First-principles data

PBE+D3(BJ) gives a two-dimensional structure of Sn2SSe3 (C2/m) (2 monolayers) an avg. NN distance rNN of 2.656 Å, a separation of the outermost nuclei along the surface normal of 9.347 Å and an average layer-to-layer distance of 5.987 Å.
PET-OMat-S (machine-learned potential) predicts that Sb substituting for Zn in Mg2ZnO3 (P-3m1) (1 in 6) has a substitution energy of 2.92 eV.